Calculated properties

Task: estimate the HSE06 result for CuTaN<sub>2</sub> (space group #33).
Answer: formation energy -0.54 eV atom⁻¹

Q: What does HSEsol give for Ag<sub>16</sub>Mg<sub>8</sub>RuSi<sub>7</sub>Se<sub>32</sub> (space group #111)?
A: The formation energy is -0.58 eV atom⁻¹.